Simulation summary

r2SCAN gives RuRhGa2 (Fm-3m) a Fermi-level density of states of 0.25 per eV per atom.

r2SCAN predicts that monoclinic K₃Ca₂NpO₆ (C2/m) has an electron m* (∥ a) of 7.2 m_0 and an electron effective mass along b of 9.8 m_0.

r2SCAN gives filled skutterudite NdOs₄Sb₁₂ an imaginary part of the interband dielectric function at 0.5 eV of 8.0, an imaginary part of the interband dielectric function at 0.75 eV of 2.2, an imaginary part of the interband dielectric function at 1 eV of 3.6, an imaginary part of the interband dielectric function at 1.25 eV of 20, an imaginary part of the interband dielectric function at 1.5 eV of 17 and an imaginary part of the interband dielectric function at 2 eV of 16.

r2SCAN gives orthorhombic V₁₂NiGa₃ (Pmmm) a d ln M/d ln V of 8.47 and a hydrostatic bulk modulus of 158 GPa.

r2SCAN+rVV10 gives tetragonal SrAgAs (I4₁md) a ħω_p of 0.18 eV, a √⟨v_F²⟩ of 1.79 ×10⁵ m/s, a smallest principal plasma frequency of 0.14 eV and an ωp,max of 0.19 eV.

r2SCAN predicts that V5Mn4Ir (P4/mmm) has a heat of formation of -0.3 eV per atom.

r2SCAN gives tetragonal ordered Ba₀.₂₅Sr₀.₇₅Mg (P4/mmm) an avg. Bader vol. (Ba) of 36.1 Å^3, an avg. Bader vol. (Sr) of 25.9 Å^3 and an avg. Bader vol. (Mg) of 47.8 Å^3.

r2SCAN predicts that BiRu2O6 (P-31m) has a mean-field estimate of the ordering temperature of 335 K, a magnon energy bandwidth of 165 meV and a highest magnon speed of 15 km s⁻¹.